Task: estimate the r2SCAN result for Hf2Ti3Ge4 (space group P2_1/c).
Answer: density 8.70 g/cm³, energy above competing phases -57 meV/atom, cohesive energy 5.53 eV/atom and states at Fermi level 0.60 per eV per atom